[PET-MAD-S 1.6 (machine-learned potential)] ordered HgGe₀.₅Si₀.₅P₂ [I-4], Te on the P site, substitution level 1/20: substitution energy = 0.5 eV
[HSE06] ordered In₀.₈Al₀.₂N [Cm], (010) facet, 3.4 Å thick (remark: doubtful: the cells may differ in a second way, such as a distortion that only some of them made, so their differences needn't come from the stated change): computed smallest direct gap = 2.016 eV
[MACE-MPA-0 (machine-learned potential)] CuSO₄ (cupric sulfate) [P-42c], N on the O site, substitution level 1/16 (remark: doubtful: the cells may differ in a second way, such as a distortion that only some of them made, so their differences needn't come from the stated change): substitution energy = 3.9 eV
[DD-PBE0] Ag1 Al2 Li1 Se4 [I-4], neutral Al-site vacancy (site 2 of 2), periodic cell with 32 atoms (remark: doubtful: the run may have ended in a false, metastable or unconverged electronic or spin state): computed widest gap near the Fermi level = 2.505 eV, computed gap between filled and empty levels = 0.000 eV, net spin moment of the cell = 1 μB, largest spin moment on one atom = 0.114 μB
[PBEsol] manganese aluminium boride MAB phase [Cmmm], Ge on the Al site, substitution level 1/5: lattice constant a = 2.881 Å, lattice constant b = 11.01 Å, lattice constant c = 2.784 Å, mean distance from the doped site to its 2 nearest neighbours = 2.316 Å, change in volume per atom = 0.019 %
[optB88-vdW] Ge1 S7 Sb4 [P2₁/m], P on the S site (site 6 of 7), substitution level 1/28 (remark: doubtful: it includes the strain energy of another functional's geometry): substitution energy = 1.9 eV
[LDA] Al3 Cu1 Pd2 [P-3m1], (11-20) facet, 8.5 Å thick: density of states within about 0.2 eV of the Fermi level = 0.366 states/eV per atom
[PBEsol] Ni3 O6 Tl1 [C2/m], (010) facet, 8.4 Å thick (remark: doubtful: the gap is so narrow that the bands may be crossed or inverted): computed band gap = 0.1 eV
[r²SCAN] Hf1 Sc1 Zr2 [P4/mmm], neutral Zr on the Hf site, 32-atom supercell, elemental reference states: formation energy = -0.1 eV
[PBEsol+SOC] UOTe [P4/nmm], Cl substituting for O, 1 in 8: net spin moment of the cell = 13.41 μB, largest spin moment on one atom = 1.780 μB, largest orbital moment on one atom, in size = 1.953 μB
[PBEsol] ordered PbS₀.₅Se₀.₅ [Cmmm]: formation energy = -0.5 eV/atom
[HSE06] Ge1 Pt1 Zr2 [P2₁/m], (010) facet, 7.8 Å thick: density of states within about 0.2 eV of the Fermi level = 0.482 states/eV per atom
[r²SCAN] Ti3SiCN [P-3m1], neutral C vacancy, 48-atom cell: density of states within about 0.4 eV of the Fermi level = 0.382 states/eV per atom
[HSE06] Ni3 Pt1 Si4 [P2₁/m], (010) facet, 5.1 Å thick: computed band gap = 0.0 eV
[r²SCAN] Ag2 Cr3 O16 Sc2 W1 [P-4m2]: hole mass (harmonic mean over directions) = 2.278 m_e, energy of mixing from ScAgCr2O8 and ScAgW2O8 in the I-4m2 structure = -19.03 meV/atom
[r²SCAN] AgCdAlTe3 [Cm], (010) surface, 11.1 Å film: surface energy = 0.3 J/m2
[r²SCAN] palmierite-type Ba₃Nb₂O₈ [R-3m], Y on the Nb site, substitution level 1/4 (remark: doubtful: it includes the strain energy of another functional's geometry): substitution energy = 5.5 eV
[r²SCAN] Hg1 S1 Sn1 [P3m1], (11-20) facet, 7.9 Å thick: mean distance to the nearest neighbour = 2.708 Å, distance between the film's outermost nuclei = 7.774 Å, shortest distance between two atoms = 2.535 Å
[PET-OMat-S (machine-learned potential)] Ba2PdAu3Zn4 [P-4m2], Ga substituting for Au (4-fold site), 1 in 12: substitution energy = 0.6 eV
[HSE06] Ca6 S5 [C2/m], neutral S-site vacancy (site 3 of 3), periodic cell with 33 atoms: computed widest gap near the Fermi level = 1.944 eV, computed gap between filled and empty levels = 0.697 eV
[optB86b-vdW] 2H-niobium(IV) sulfide [P6₃/mmc], Sb on the Nb site, substitution level 1/8 (remark: doubtful: it includes the strain energy of another functional's geometry): substitution energy = 4.2 eV
[PBEsol] ZnMoO₄ (zinc molybdenum oxide), Li on the Zn site in a sheet, substitution level 1/6 (remark: doubtful: the moment doesn't fit the electron count, so bands are partly filled on this k-mesh): computed widest gap near the Fermi level = 2.929 eV, computed gap between filled and empty levels = 0.000 eV
[r²SCAN+D3(BJ)-ATM] MgY4Ag5 [P4/mmm], neutral Ag vacancy (site 1 of 3), 40-atom cell: density of states within about 0.4 eV of the Fermi level = 0.683 states/eV per atom
[MACE-MPA-0 (machine-learned potential)] Ni2 Si2 Y3 [Immm], (010) facet, 4.1 Å thick: surface energy = 1.3 J/m2
[HSE06] Ba2 Cu1 Ni1 [R3m], (11-20) facet, 4.3 Å thick: work function = 2.5 eV
[vdW-DF2] Mo1 Ta3 W1 [C2/m], (010) facet, 4.5 Å thick: computed band gap = 0.0 eV
[r²SCAN] Mg6ZnGa [Fmmm], In substituting for Mg (next to 2 Ga, 8 Mg and 2 Zn), 1 in 24: substitution energy = -0.1 eV
[r²SCAN] Bi1 Cd1 Sb1 [P3m1]: density of states within about 0.2 eV of the Fermi level = 0.433 states/eV per atom
[r²SCAN] Pd4AgO8 [C2/m], S substituting for O (site 2 of 3), 1 in 16: lattice constant a = 10.71 Å, lattice constant b = 6.166 Å, lattice constant c = 5.782 Å, mean distance from the doped site to its 3 nearest neighbours = 2.326 Å, change in volume per atom = 1.684 %
[r²SCAN] Se2 Te1, two-dimensional structure: electron affinity = 3.7 eV
[PBEsol+D3(BJ)] Cd3Hg2SeTe4 [R3m], (11-20) surface, 9.1 Å film: ionization energy = 5.3 eV
[LDA] Bi4 Sb2 Se4 Te5 [Cm], two-dimensional structure, layer number N = 1: formation energy = -0.2 eV/atom